{"formula": "Sr2ZrRuO6", "sg": "C2/m", "case": "+0.75% uniaxial strain along [100]", "xc": "GGA-PBEsol", "magnetization M [μB per atom]": 0.20}
{"formula": "DyPtBi", "sg": "F-43m", "case": "+1% biaxial strain in the (001) plane, other dimensions held", "xc": "AM05+U", "remark": "doubtful: the cells may be in different spin or electronic states, so their differences needn't come from the stated change", "magnetization M [μB per atom]": 1.67}
{"formula": "MnSrSb2", "sg": "I-4m2", "case": "P = 8 GPa", "xc": "PBEsol0", "magnetization M [μB per atom]": 0.00}
{"formula": "NaCl-type SmO", "case": "P = 12 GPa", "xc": "LAK", "magnetization M [μB per atom]": 2.94}
{"formula": "L11 PtCo", "case": "ferromagnetic order", "xc": "MS2", "magnetization M [μB per atom]": 1.03, "experimental value": "PtCo (tetragonal, P4/mmm): saturation moment per atom 1.18 μB"}
{"formula": "ReNbW2S8", "sg": "P3m1", "xc": "PBE+D3(BJ)", "magnetization M [μB per atom]": 0.03}
{"formula": "CoBC", "sg": "P-6m2", "case": "P = 1.5 GPa", "xc": "SCAN", "magnetization M [μB per atom]": 0.62}
{"formula": "V3MnLi2O8", "sg": "R3m", "case": "P = 2 GPa", "xc": "GGA-PBE", "magnetization M [μB per atom]": 0.57}
{"formula": "ordered Ta0.5Nb0.5TiO4", "sg": "Pmmm", "xc": "SCAN", "magnetization M [μB per atom]": 0.14}
{"formula": "SrEuO2", "sg": "P4/mmm", "xc": "GGA-PBE", "magnetization M [μB per atom]": 1.75}
{"formula": "eldfellite (FeNaS2O8)", "xc": "GGA-PBEsol", "magnetization M [μB per atom]": 0.42}
{"formula": "FePd3PtNi3", "sg": "P-4m2", "xc": "GGA-PBE", "magnetization M [μB per atom]": 0.77}
{"formula": "Cr3CoO7", "sg": "R-3", "xc": "PBE+U", "magnetization M [μB per atom]": 0.27}
{"formula": "FeLiS2O8", "sg": "C2/m", "case": "P = 6 GPa", "xc": "PBE+U", "magnetization M [μB per atom]": 0.42}
{"formula": "IrTbSi2", "sg": "Immm", "xc": "GGA-PBE", "magnetization M [μB per atom]": 1.50}
{"formula": "Pt2Co3Fe5", "sg": "P4/mmm", "xc": "LDA", "magnetization M [μB per atom]": 1.84}